Calculated properties

formula & symmetry & system & theory & remark & (+2/+1) thermodynamic transition level above the valence band edge [eV] & (+2/+1) thermodynamic transition level below the conduction band edge [eV] \\
\hline
wurtzite gallium nitride & P6$_3$mc & $\mathrm{Cd_{Ga}}$-$\mathrm{V_{Ga}}$ complex, net spin moment: 2 μB for charge +2, 1 μB for charge +1 & HISS & the same atoms are lower as another defect; this method missed its lab check & 0.99 & 3.07 \\